DFT results

- Ca2SrSiCl2 (Immm, no. 71): r2SCAN+SOC calculated band gap 0.20 eV
- MnCaF6 (R-3, no. 148), -4.5% [0001] uniaxial strain: PBEsol+DMFT calculated band gap 3.99 eV
- RhW (P4/nmm, no. 129): PBEsol+DMFT calculated band gap 0.00 eV [measured: RhW (phase not stated): band gap = 0 eV (a metal, no gap)]
- ZrK2Br5I (I4mm, no. 107): HSE06 calculated band gap 3.45 eV
- KCaCO3F (P-6m2): HSE06 calculated band gap 6.10 eV
- Zr3N2 (R3m, no. 160): PBEsol calculated band gap 0.00 eV
- AlN (aluminum nitride), -1% [0001] uniaxial strain: HSE06 calculated band gap 5.62 eV [measured: unstrained AlN (2H, P63mc): band gap = 6.2 eV (direct)]
- NaLiSrSiO4 (I-4): GW (G0W0 from PBE) calculated band gap 7.01 eV
- OsO2 (osmium dioxide) (P4_2/mnm, no. 136), shear strain of +3.6% between the [110] and [001] directions: r2SCAN-L calculated band gap 0.00 eV
- AgCsPo (P4/nmm, no. 129), +2% (001) biaxial strain: CAM-B3LYP+SOC calculated band gap 2.41 eV
- CdSiF6 (R-3, no. 148), +2% biaxial strain in (10-10), no Poisson relaxation: DD-PBE0 calculated band gap 11.49 eV
- BaLuO2Cl (P4mm), on the lattice of BaLaO2Cl: DD-r2SCANH calculated band gap 5.93 eV
- HfSiO4 (I41/amd), +2% biaxial strain in the (110) plane: PBEsol calculated band gap 5.18 eV [measured: unstrained HfSiO4 (amorphous): band gap = 6.0 eV]
- Zn4SeTe3 (P3m1): evGW@r2SCAN calculated band gap 2.02 eV
- AlB2N3 (I-4m2), +0.75% biaxial strain in the (110) plane: LAK calculated band gap 4.18 eV
- Bi4Al3In (Cm, no. 8), in the unit cell of InAl3Sb4: optB86b-vdW calculated band gap 0.00 eV
- BeO (F-43m), +1% biaxial strain in the (110) plane: DD-RSH-CAM calculated band gap 10.80 eV [measured: unstrained BeO (P63mc): band gap = 10.6 eV]
- Sr4SSe3 (P4/mmm, no. 123): r2SCAN calculated band gap 2.67 eV
- ilmenite-type zinc metasilicate (R-3, no. 148): WC calculated band gap 3.89 eV
- Sn2Ge2STe3 (R3m, no. 160): LC-ωPBE calculated band gap 4.61 eV
- SrAu2O2 (I41/amd): HSE06 calculated band gap 2.38 eV
- YTeH (P-6m2, no. 187), -2.4% [0001] uniaxial strain: HSE06 calculated band gap 1.96 eV
- SnCd3Se2Te2 (Fmm2, no. 42): r2SCAN calculated band gap 0.00 eV
- BiNi4In4Sb3 (P-43m, no. 215): HSE06 calculated band gap 0.00 eV